DFT results

* abstraction TaBr5(g) + SiCl3(g) → TaBr4(g) + SiBrCl3(g): ωB97X-D3(BJ) charge on Ta in the first product from Hirshfeld population analysis 0.42 e, d(Si–Br) of the new bond in the second product 2.18 Å, Mayer bond order of the second product's new silicon–bromine bond 1.25, Si Hirshfeld charge (product 2) 0.32 e
* abstraction TaCl5(g) + SiCl3(g) → TaCl4(g) + SiCl4(g): ωB97X-D3(BJ) charge on Ta in the first product from Hirshfeld population analysis 0.54 e, d(Si–Cl) of the new bond in the second product 2.02 Å, Mayer bond order of the second product's new silicon–chlorine bond 1.25, Si Hirshfeld charge (product 2) 0.34 e
* abstraction Ta(CH3)3Cl2(g) + SiH3(g) → Ta(CH3)3Cl(g) + SiH3Cl(g): ωB97X-D3(BJ) charge on Ta in the first product from Hirshfeld population analysis 0.62 e, d(Si–Cl) of the new bond in the second product 2.05 Å, Mayer bond order of the second product's new silicon–chlorine bond 1.13, Si Hirshfeld charge (product 2) 0.34 e